Simulation summary

A neutral C-on-As antisite in TiNbCAs (#164) (32-atom cell, from the pure elements) was studied in DFT (PBEsol), where its defect formation energy equals 2.72 eV.
the LaCo2Zn5(010) surface (#71) (7.2 Å film) was studied in DFT (PBEsol), where its work function Φ equals 4.09 eV.
Within HSE12s, the (110) surface of MoPd2Ge3 (Pmc21) (10.0 Å film) is found to have an electronic density of states near the Fermi level (within about 0.2 eV) of 0.354 states/eV per atom.
Within DFT (PBEsol), the ordered Rb0.5K0.5PtO2(010) surface (#38) (9.5 Å film) is found to have a surface energy γ of 0.17 J/m^2.
the ordered Sc0.4In0.2Ga0.4N(010) surface (#12) (9.0 Å film) was studied in r2SCAN meta-GGA, where its CBM depth below vacuum equals 2.44 eV.
In2AlP3 (#20) was studied in PBEsol+D3(BJ), where its calculated largest energy gap near the Fermi level equals 1.453 eV and its calculated E_LUMO − E_HOMO equals 1.453 eV.
A substitutional W impurity at the Fe site (15-fold site) in xifengite (Fe5Si3) (1 in 20) was studied in DFT (PBEsol), where its unit-cell parameter a equals 6.633 Å, its length of lattice vector c equals 4.627 Å, its mean dopant-site bond length (CN = 15) equals 2.707 Å and its volumetric strain based on volume per atom equals 1.115 %.
Within r2SCAN meta-GGA, PtNiCu6 (#12) is found to have a mean atomic volume of 11.9 Å^3/atom.
the ordered KPbAs0.5Sb0.5(11-20) surface (#156) (6.6 Å film) was studied in r2SCAN meta-GGA, where its ionization energy equals 3.52 eV.
A substitutional Zr impurity at the Y site in YScCS (#160) (1 in 13) was studied in r2SCAN meta-GGA, where its substitutional energy equals -0.43 eV.
Within r2SCAN meta-GGA, the PdNi7(11-20) surface (#166) (5.0 Å film) is found to have a surface energy γ of 2.22 J/m^2.
Within DFT (PBEsol), Mo8AlCdGe2C4 (#44) is found to have a heat of formation of -0.14 eV per atom.
A neutral H interstitial in HfNi6Si4 (#187) (33-atom cell) was studied in HSE12s, where its electronic density of states near the Fermi level (within about 0.4 eV) equals 0.335 states/eV per atom.
A thin film exposing the (110) face of MgF2 (about 10 Å thick) was studied in DFT (PBEsol), where its CBM depth below vacuum equals 2.90 eV.
the CaTiSb2(11-20) surface (#160) (6.0 Å film) was studied in r2SCAN meta-GGA, where its calculated direct band gap equals 0.316 eV.
Within DFT (PBEsol), a neutral C interstitial in SnSi6C7 (R3) (28-atom cell, from the pure elements) is found to have a defect formation energy of 5.58 eV.
Within r2SCAN meta-GGA, TiMo3Te8 (#25) is found to have an electronic density of states near the Fermi level (within about 0.4 eV) of 0.426 states/eV per atom.
Within revTPSS, HfTaC2 (R-3m) is found to have an electronic density of states near the Fermi level (within about 0.4 eV) of 0.269 states/eV per atom.
Within r2SCAN meta-GGA, the ordered In0.2Ga0.8P0.2Sb0.8(11-20) surface (#160) (8.6 Å film) is found to have a CBM depth below vacuum of 3.95 eV.
Within DFT (PBEsol), MgZnGa (C2/m) is found to have an electronic density of states near the Fermi level (within about 0.2 eV) of 0.310 states/eV per atom, a Hill-averaged shear modulus GH of 18.15 GPa, a Hill Young's modulus EH of 49.61 GPa, a VRH Poisson's ratio of 0.367, an aggregate compressional wave velocity VP of 4.118 km/s and a speed of sound (shear waves, polycrystal) of 1.890 km/s.
Within DFT (PBEsol), the La6NO5(010) surface (#12) (16.3 Å film) is found to have a surface energy γ of 1.32 J/m^2.
Within AM05, the L12 Cu3Zn(111) surface (6.3 Å film) (remark: doubtful: the k-mesh, or the interpolation on it, may be too coarse) is found to have an electronic density of states near the Fermi level (within about 0.2 eV) of 0.376 states/eV per atom.
Ti5Fe4Rh (#123) was studied in DFT (PBEsol), where its unit-cell parameter a equals 2.939 Å, its length of lattice vector c equals 14.83 Å, its theoretical density equals 7.331 g/cm3, its nearest-neighbor distance averaged over all atoms equals 2.533 Å and its minimum interatomic distance equals 2.510 Å.
A neutral S-on-Se antisite (site 7 of 7) in ordered TiSnS0.5Se3.5 (#156) (36-atom cell, from the pure elements) was studied in HSE06+D3(BJ) (remark: doubtful: it includes the strain energy of another functional's geometry), where its defect formation energy equals -0.19 eV.